Calculated properties

| Crystal | Symmetry | System | Method | Result |
|---|---|---|---|---|
| Sc2GeSe | I41/amd, No. 141 | neutral Se-site vacancy, Se-rich | r²SCAN+rVV10 | energy of formation 4.57 eV |
| Hf3TlC2 | P63/mmc, No. 194 | - | r²SCAN+rVV10 | computed Eg 0.00 eV |
| Y2AlH2 | Cmcm | (010) surface | r²SCAN | surface energy 0.85 J/m^2 |
| TaNbC | P3m1, No. 156 | - | r²SCAN | net magnetic moment μ 0.00 μ_B/atom |